## bare, distorted (100) surface of cubic TaN, N atom (bonded to 2 C and Si, and to Ta of the surface; one of 2 alike) of intact adsorbed SiH2(NEt2)2, surface coverage 0.65 nm⁻²
r²SCAN ΔSCF on r²SCAN+rVV10 geometries results
remark: not checked against measurements; the thin slab distorts; the surface is metastable, as it has a lower form; the slab is probably too thin, so it may be 0.4 eV off
initial-state part of the N 1s shift (relative to N bonded to 2 C and Si in gaseous SiH2(NEt2)2, after adding the adsorbate-free surface's work function): 1.96 eV